Crystal  Case  Functional  Remark  Activation barrier from the separately adsorbed reactants [eV]
reaction Ru(acac)* + H* → Ru* + Hacac* on Ru(10-11)  Hacac: acetylacetone (enol), acac: acetylacetonate  RPBE//rev-vdW-DF2  close to its periodic image, so may depend on the cell's size; the saddle is only one stage's, and another may be higher; DFT didn't follow the whole path  1.72
C2H4* + O* → CH2CH* + OH* on Mo(110)  -  rev-vdW-DF2  this method missed its lab check  1.43